GGA-PBEsol run on Au2 Ga1 Zr1 (Fm-3m, no. 225), at the lattice parameters of ZrCu2Ga finished: D(E) averaged from about 0.2 eV below to about 0.2 eV above EF = 0.301 states/eV per atom, free-carrier plasma energy averaged over all directions = 6.074 eV, direction-averaged resistivity scaling figure of merit (ρ0λ) = 11.79 10⁻¹⁶ Ω m²